DFT results

Crystal  System  Functional  Remark  Result
reaction Rh(cod)(Cp)* + O* → Rh(Cp)* + cyclo[CH(O)CH2CH2CHCHCH2CH2CH]* on Rh(100)  cod: 1,5-cyclooctadiene  harmonic transition-state theory on r2SCAN+rVV10//rev-vdW-DF2  the same calculation in rev-vdW-DF2 missed its lab check on barriers; the path may rise further; the barrier may be too low, as DFT didn't follow the whole path; only an estimate, as no saddle converged  log10 of the forward rate constant in site⁻¹ s⁻¹ at 200 °C and unit coverages -11.7; log10 of the forward rate constant in site⁻¹ s⁻¹ at 300 °C and unit coverages -7.3; log10 of the forward rate constant in site⁻¹ s⁻¹ at 400 °C and unit coverages -4.2; lg(k_rev/s⁻¹) at 300 °C, site-normalised, unit coverages -20.4
the reaction cyclo[C(CH2)CHCHCHCH]* + O* → cyclo[C(CH)CHCHCHCH]* + OH* on Ir(100)  -  harmonic transition-state theory on optB88-vdW//rev-vdW-DF2  the same calculation in rev-vdW-DF2 missed its lab check on barriers  log10 of the forward rate constant in site⁻¹ s⁻¹ at 200 °C and unit coverages 0.2; log10 of the forward rate constant in site⁻¹ s⁻¹ at 300 °C and unit coverages 2.4; log10 of the forward rate constant in site⁻¹ s⁻¹ at 400 °C and unit coverages 3.9; lg(k_rev/s⁻¹) at 300 °C, site-normalised, unit coverages 3.9
reaction Ru(cymene)(tmm)* → Ru(cyclo[C(C(CH3)2)CHCHC(CH3)CHCH])(tmm)* + H* on Ru(0001) precovered with 1.9 tmm per nm²  1.59 nm² cell, cymene: p-cymene, tmm: trimethylenemethane  harmonic transition-state theory on RPBE//rev-vdW-DF2  the barrier may be too high, as the path starts above the reactants' lowest state; may be too fast, as any rise to the separated fragments isn't counted; the reactant is unbound in this method, so this means little  log10 of the forward rate constant in s⁻¹ at 200 °C -19.0; log10 of the forward rate constant in s⁻¹ at 300 °C -13.6; log10 of the forward rate constant in s⁻¹ at 400 °C -9.8
CH2CH* → C2H2* + H* step on a η2-CuAl(001) slab with Al/Cu termination, Miller indices referred to axes b < c < a  -  harmonic transition-state theory on optB88-vdW//rev-vdW-DF2  the same calculation in rev-vdW-DF2 missed its lab check on barriers  log10 of the forward rate constant in s⁻¹ at 200 °C 4.1; log10 of the forward rate constant in s⁻¹ at 300 °C 5.8; log10 of the forward rate constant in s⁻¹ at 400 °C 7.0; lg(k_rev/s⁻¹) at 300 °C, site-normalised, unit coverages 5.7
the reaction Mo(CH2CHCH2)Cp(CO)2* → Mo(CH2CHCH2)Cp(CO)* + CO* on Mo(110) precovered with 4.6 O per nm²  1.75 nm² cell  harmonic transition-state theory on rev-vdW-DF2  this method missed its lab check on clean surfaces' barriers; may be too fast, as any rise to the separated fragments isn't counted  log10 of the forward rate constant in s⁻¹ at 200 °C 8.9; log10 of the forward rate constant in s⁻¹ at 300 °C 9.6; log10 of the forward rate constant in s⁻¹ at 400 °C 10.1